{"compound": "F2 adsorption complex on clean W(110)", "system": "coverage 0.88 per nm², reacted: split into 2 × F (on W), 1 F-F bond opened", "method": "r²SCAN+rVV10", "shortest bond from adsorbate F to surface W [Å]": 2.11}